First-principles data

cyclo[CH(SiH3)CHCHCHCH] adsorbed on Si-terminated C49-TiSi2(021) (axes a < c < b); detailed balance with unit sticking on rev-vdW-DF2 (remark: this method missed its lab check on binding energies); log10(kd/s⁻¹) for desorption at 200 °C 2.1; log10(kd/s⁻¹) for desorption at 300 °C 5.3; log10(kd/s⁻¹) for desorption at 400 °C 7.6
quartz (silica) (P3221), pair made of silicon-site boron and oxygen-site fluorine, charge 0, C1 symmetry, atom: the defect's B, with 3 O as neighbours; r2SCAN; Einstein frequency along the stiffest axis (all other atoms fixed) 1128 cm⁻¹; single-atom vibrational frequency along the axis of intermediate stiffness with all other atoms frozen 1107 cm⁻¹; Einstein wavenumber along the softest principal axis (all other atoms fixed) 571 cm⁻¹
O-substituted wurtzite GaN (anion-site fraction 6.25%) with compensating cation vacancies (cation-site fraction 2.08%), stress-free, Ga47N45O3 cell, single domain; LDA (remark: the same calculation in r2SCAN+rVV10 missed its lab check); piezoelectric coefficient d33 2.8 pm/V; piezoelectric coefficient d31 -1.6 pm/V; piezoelectric coefficient d15 -3.7 pm/V; d33,f of a substrate-clamped film along the c axis 2.03 pm/V
Si-O bond-breaking reaction between the SiON model cluster Si(OSiH3)2(NH2)-OSiH3 and water in aqueous solution, 3 further explicit waters, in pure water, associative path; ωB97M-V/SMD//B3LYP-D4 (remark: this method missed its lab check; the change with temperature is unreliable); ΔG‡(80 °C, largest rise from reactants or any earlier minimum) 95.4 kJ/mol; lg(k/s⁻¹) per bond from Eyring theory in pure H2O at 80 °C -1.2; ΔG‡(160 °C, largest rise from reactants or any earlier minimum) 112.9 kJ/mol; lg(k/s⁻¹) per bond from Eyring theory in pure H2O at 160 °C -0.7
gaseous CuClBr, name: bromochlorocopper; binary-encounter-Bethe (BEB) theory on Hartree-Fock orbitals with an ωB97M-V threshold (remark: not checked against measurements; Hartree-Fock's electronic state may differ from DFT's); total electron-impact ionization cross section Q_ion(100 eV) 9.49 Å²; total electron-impact ionization cross section Q_ion(200 eV) 7.53 Å²; total electron-impact ionization cross section Q_ion(500 eV) 4.56 Å²; total electron-impact ionization cross section Q_ion(1000 eV) 2.84 Å²
the gas-phase dissociation AsH2Cl⁻ → AsH2⁻ + Cl; ωB97M-V//ωB97X-D3(BJ) (remark: not checked against measurements); D(0 K) 2.81 eV
non-crystalline In–Ga–Zn oxide with [In]:[Ga]:[Zn] = 1:3:2, Ga atom (neighbours O at 1.81, 1.87, 1.88 and 1.88 Å; nearest metal Zn at 2.89 Å; 3.08 Å from the defect) at interstitial H (charge 0; as H on metal; nearest metals Zn at 1.9 Å, In at 2.2 Å, Ga at 2.2 Å, Ga at 3.1 Å and Ga at 3.3 Å); r2SCAN (remark: a learned potential made the glass; the structure isn't a minimum in HSE06; this method's Ga and In couplings were 30 to 70% too small in two measured radicals; the isotropic part lacks core polarization; this form is never the stable one in HSE06); ⁶⁹Ga isotropic HFC constant -24.9 MHz; smallest-magnitude principal value of the ⁶⁹Ga hyperfine tensor -24.0 MHz; intermediate-magnitude principal value of the ⁶⁹Ga hyperfine tensor -24.5 MHz; ⁶⁹Ga hyperfine principal value (largest in magnitude) -26.2 MHz
MoO2Cl2/fluorinated w-ZnO(10-10) (11.9 F nm⁻²), coverage 0.75 per nm², intact; r2SCAN+rVV10 (remark: partly dissociated, with a bond stretched by over 18%; the surface is metastable, as it has a lower form; at best metastable, as a reacted form is lower in r2SCAN+rVV10; a bond of the surface opens); Bader charge on the adsorbate (net, positive for electron loss) -0.20 e; adsorbate-induced shift of the vacuum level -0.15 eV
gas-phase dissociation Htfac → CF3C(OH)CHC(O)CH2 + H, parent molecule: trifluoroacetylacetone (enol); B2GP-PLYP-D3(BJ)//ωB97X-D3(BJ) (remark: not checked against measurements); bond cleavage energy at 0 K 4.02 eV
clean 2×1-reconstructed Si(001) surface, band of the Si-H stretch of SiH3 bonded to Si (the lower in wavenumber of 2 such; one mode per cell) at the reacting site after the step Si2H6(g) → Si2H5* + H* (at the two atoms of one dimer (bare Si and bare C)), 2.4 nm² cell; r2SCAN+rVV10 (remark: not checked against measurements; this method's intensities are noisy on Si and Ge, and weak ones by twofold or more; the product may have lower forms); absolute IR intensity A per cell (E-field perpendicular to the surface) 18 km/mol
perovskite SrTiO3 with 1 Ti replaced by Ce in a supercell of 4 formula units, stress-free, space group P1, pseudocubic axes a ≤ b ≤ c; LDA (remark: the same calculation in r2SCAN+rVV10 missed its lab check; the cell is polar, so this may be a frozen ferroelectric's response; omits the quantum motion that keeps real SrTiO3 non-polar); soft-mode frequency (E ∥ a) 192 cm⁻¹; soft TO mode frequency for E ∥ b 78 cm⁻¹; soft-mode frequency along the c axis 78 cm⁻¹; a-axis soft-mode contribution normalized to the a-axis ionic dielectric constant 0.25; relative contribution of the soft mode to the lattice dielectric constant along b 0.11; relative weight of the soft mode in the phonon part of the permittivity (E ∥ c) 0.25
non-crystalline In–Ga–Zn oxide with [In]:[Ga]:[Zn] = 10:1:1, In atom (neighbours O at 2.10, 2.11, 2.15, 2.27 and 2.34 Å; H at 1.89 Å; nearest metal Zn at 2.93 Å; 1.89 Å from the defect) at interstitial H (charge -1; as H on metal; nearest metals In at 1.9 Å, In at 1.9 Å, In at 2.4 Å, Zn at 2.7 Å and In at 3.0 Å); r2SCAN ΔSCF (remark: not checked against measurements; a learned potential made the glass; usually not the lowest form at this charge; without the cell's charged background, about 0.2 eV higher per unit of positive charge); In 3d XPS binding energy shift vs. the mean over In atoms in the defect-free film -0.40 eV
4H-silicon carbide, interstitial iron atom, net spin 3 μB at charge +1 and 2 μB at charge 0, in a metastable form at charge +1; HSE06; (0/1+) thermodynamic transition level above the valence band edge 1.68 eV; (0/1+) thermodynamic transition level below the conduction band edge 1.46 eV
SrTiO3–BaZrO3 perovskite superlattice with (110) orientation, 1 and 1 cation planes in turn, stress-free, space group Fmm2; r2SCAN+rVV10 (remark: not checked against measurements); O weight at the valence band maximum (VBM) 0.99; Ti character of the CBM 0.73; Zr character of the CBM 0.20
hexagonal titanium (P63/mmc), substitutional Cr on the Ti site at a prismatic ⟨a⟩ edge dislocation, Burgers vector 1/3⟨11-20⟩, line along [0001], glide plane (1-100), one defect per 9.2 Å of line; PBEsol; nearest-neighbor distance of Cr at the dislocation core 2.33 angstrom; Löwdin atomic charge of Cr at the dislocation core 0.03 e; lowest-energy site to core center distance 1.4 angstrom; excess Voronoi volume of its most stable site in the clean dislocation core -4.4 %
gaseous Rh(MeCp)(cod), name: (1,5-cyclooctadiene)(methylcyclopentadienyl)rhodium; ωB97M-V//ωB97X-D3(BJ); C 2p AO contribution to the ionized MO (vertical ionization) 69 %; Rh 4d AO contribution to the ionized MO (vertical ionization) 24 %; H 1s AO contribution to the ionized MO (vertical ionization) 4 %; RMS radius of the orbital vacated by vertical ionization 2.2 angstrom
MoOF4 adsorbed on Mo(111); rev-vdW-DF2 (remark: this method missed its lab check; some starts fell apart, so it may be short-lived); chemisorption or physisorption energy (negative if bound) -4.67 eV; ΔE_form (ref. Mo(s), HF(g), H2O(g), H2(g)) -5.93 eV
AlN(10-10), with one OH on each top Al and one H on each top N, after replacing 4.3 OH per nm² by F, removal of one surface atom as AlF3(g), 0.93 nm² cell; RPBE//r2SCAN+rVV10 (remark: not checked against measurements; an upper bound; the starting surface has a lower form); lowest-energy removal cost among the sites examined, any ligands taken off the surface 5.74 eV
the gas-phase dissociative electron attachment e⁻ + AlH(NCO) → Al(NCO)⁻ + H; CCSD(T)//ωB97X-D3(BJ) (remark: not checked against measurements); thermodynamic threshold (T = 0 K) 1.28 eV
gas-phase reaction TeH(NEt2) → TeH + NEt2; r2SCAN-D4//PBE0-D3(BJ) (remark: not checked against measurements; spin-orbit coupling is treated only roughly); reaction enthalpy for bond cleavage at 298 K 140.5 kJ/mol
protolytic elimination of HBr from NbBr5 + HI to form NbBr4I in the gas phase; ωB97M-V//ωB97X-D3(BJ) (remark: this method missed its lab check on transition metals' reaction enthalpies); reaction enthalpy ΔHr (298 K) 9.2 kJ/mol; molar Gibbs energy change on reaction at 100 °C and a pressure of 1 bar 6.5 kJ/mol; molar Gibbs energy change on reaction at 200 °C and a pressure of 1 bar 5.9 kJ/mol; molar Gibbs energy change on reaction at 300 °C and a pressure of 1 bar 5.4 kJ/mol; molar Gibbs energy change on reaction at 400 °C and a pressure of 1 bar 4.9 kJ/mol
β-Si3N4(0001) surface with OH and NH densities of 6.0 and 6.0 nm⁻², respectively, reaction O-[C3H9Si]* + MoCl5 → O-MoCl4* + [C3H9Si]Cl at a full inhibitor layer of (dimethylamino)trimethylsilane (bound by SiMe3(NMe2) + H* → SiC3H9* + C2H7N; 2.0 per nm²), less one molecule per cell,, 1.50 nm² cell; r2SCAN+rVV10 (remark: an unconfirmed saddle; the slab has a lower form); Bader charge on the reacting O atom in the transition state -1.52 e; Bader charge on the reacting Si atom in the transition state 2.90 e; Bader charge on the reacting Mo atom in the transition state 1.91 e; Bader charge on the reacting Cl atom in the transition state -0.71 e
hexagonal SnAl5Ba5 (P-6m2), r2SCAN structure; PBEsol; ρ₀λ product along a (constant mean free path approximation) 45.4 ×10⁻¹⁶ Ω m²; c-axis ρ₀λ figure of merit in the constant-mean-free-path approximation 36.6 ×10⁻¹⁶ Ω m²; ρλ (constant λ, from direction-averaged σ) 42.1 ×10⁻¹⁶ Ω m²
alpha-alumina, pair made of oxygen-site nitrogen and an interstitial hydrogen atom, in its lowest form at each charge; HSE06 (remark: the supercell may bias an open shell's anisotropy; not checked against measurements); ∂E^f/∂ε_biax, (001) plane, tensile ε > 0, q = +1, EF = VBM 28 meV/%; rate of change of the formation energy with uniaxial-stress tensile strain along [100], q = +1, Fermi energy at the valence band edge, lowest value over orientations -11 meV/%; strain coefficient of the formation energy (tension positive) for uniaxial loading along [100] with free lateral relaxation, most positive over orientations, charge +1, Fermi level at EV 21 meV/%
Y-substituted Pbca ZrO2 (antipolar orthorhombic), Y/(all cations) = 18.8%, compensating O vacancy site fraction = 4.69%, stress-free, one quasi-random Zr26Y6O61 cell; HSE06 on r2SCAN+rVV10 geometries (remark: not checked against measurements; the antipolar phase is strongly distorted; a more distorted form of the stress-free antipolar phase is lower); calculated bandgap energy (counting any defect levels) 5.01 eV
free-standing HfO2 slab (parent phase: polar orthorhombic Pca21, orientation: (011), cation layers: 8), polar axis c, with 3 HCl taken up on each face per 37 Å² cell; r2SCAN+rVV10 (remark: not checked against measurements; includes the effect of the field from its faces' net charge; it may have no barrier to the lower form; only metastable); slab energy in excess of the bulk crystal and free HCl at 0 K, divided by the total area of both surfaces 0.074 J/m2; ΔE vs. bulk m-phase (P21/c) and free HCl at 0 K 66.2 meV per cation; ΔE above the lowest-energy configuration found for the same film 18 meV per cation
O vacancy in a-InGaZnO4 (quench rate 3 K/ps), 168-atom sample no. 2; HSE06 (relaxed in HSE06) + transition-state theory with r2SCAN prefactors (remark: a learned potential made the glass; not checked against measurements; corrected for the glass's own relaxation); log10 of the defect diffusivity in cm²/s, charge +2, 100 °C -20.3; log10 of the defect diffusivity in cm²/s, charge +2, 200 °C -15.9; log10 of the defect diffusivity in cm²/s, charge +2, 300 °C -13.0; log10 of the defect diffusivity in cm²/s, charge +2, 400 °C -11.0
gas-phase ion-pair formation e⁻ + HfCl(OMe) → Hf(OMe)⁺ + Cl⁻ + e⁻; CCSD(T)//ωB97X-D3(BJ) (remark: not checked against measurements; the spin-orbit correction may lower a closed shell slightly too much; spin-contaminated); thermodynamic threshold (T = 0 K) 7.86 eV
anatase TiO2 co-doped with 1 Y on Ti and 1 Cl on O sites per 16 formula units, lowest arrangement found, stress-free, space group Pm, the ideal anatase cell's axes a ≤ b; PBEsol (remark: not checked against measurements; the cell is polar, so this may be a frozen ferroelectric's response; includes local shifts around the defects); ionic polarisation (point-charge model, formal valences) 3.6 μC/cm2
Hf0.5Zr0.5O2 in space group Pca2₁ (No. 29), (101) film at +2% biaxial strain, one quasi-random Hf16Zr16O64 cell, single domain, axis 1 the long one and 3 along the polarization as counted from fluorite; r2SCAN+rVV10 (remark: not checked against measurements); clamped-film piezoelectric coefficient d33,f along the film normal -2.62 pm/V
gaseous SiI(OMe)3, name: iodotrimethoxysilane; B2GP-PLYP-D3(BJ)//ωB97X-D3(BJ) (remark: not checked against measurements; the ion is at best metastable); adiabatic electron affinity EA_ad -0.15 eV; vertical detachment energy (VDE) of the anion 1.98 eV
a free-standing (001) film of 3 cation layers cut from α-PbO2-type (Pbcn) TiO2, indexed on a 4.5 × 5.5 × 4.9 Å cell, bare; one-shot HSE06 on r2SCAN+rVV10 orbitals and geometries (remark: not checked against measurements; one-shot gaps come out too wide in this compound; the k-mesh can miss a band edge); electron affinity averaged over both surfaces 3.55 eV; calculated bandgap energy (counting any surface states) 4.12 eV